reaction Ni(iPr-amd)2* → Ni(iPr-amd)* + iPr-amd* on Al/Ni-terminated NiAl(110) precovered with 1.8 CH3CH(CH2)CH3 per nm², 1.64 nm² cell, iPr-amd: N,N'-diisopropylacetamidinate by rev-vdW-DF2 (remark: the barrier may be far too high, as the path may not begin at the reactant's lowest pose; the surface itself rearranges; the layer rearranges into a higher form than its reference, and a lower one may exist) → Ni-N bond length in the transition state (breaking bond) 2.86 Å, transition-state imaginary-mode wavenumber with immobile slab atoms, sign dropped 65 1/cm, total net Bader charge of the adsorbed species in the TS geometry -1.11 e, zero-point energy correction to the forward activation energy 0.00 eV
reaction Ni(tmeda)Cl2* → NiCl2* + tmeda* on Ni/Si-terminated NiSi(111) precovered with 5.2 CH3 per nm², 1.54 nm² cell, tmeda: tetramethylethylenediamine by rev-vdW-DF2 (remark: DFT didn't follow the whole path) → Ni-N bond length in the transition state (breaking bond) 2.11 Å, transition-state imaginary-mode wavenumber with immobile slab atoms, sign dropped 42 1/cm, total net Bader charge of the adsorbed species in the TS geometry -0.30 e, zero-point energy correction to the forward activation energy -0.05 eV